DFT results

crystal  symmetry  system  functional  remark  calculated direct band gap [eV]
Al6PAs5  Cm  -  hybrid DFT (HSE06)  -  2.380
imiterite (Ag2HgS2)  P21/c  (010) surface, 11.8 Å film  hybrid DFT (HSE06)  -  1.677
CoScP  Pnma  (010) slab, 3.7 Å thick  r²SCAN+rVV10  doubtful: the gap is so narrow that the bands may be crossed or inverted  0.322
Cd4ZnSeTe4  Cm  (010) surface, 6.7 Å film  hybrid DFT (HSE06)  -  2.309
Cd3SSeTe  Cc  (010) slab, 11.3 Å thick  hybrid DFT (HSE06)  -  2.013
InCsBr3  P-1  (010) slab, 7.5 Å thick  MS1  -  3.171
KYbS2  -  (11-20) film, about 8 Å thick, with Cs for the outermost K  hybrid DFT (HSE06)  4f levels left out  3.340
ZnBaSe2  Pnma  (001) slab, 7.6 Å thick  hybrid DFT (HSE06)  -  2.640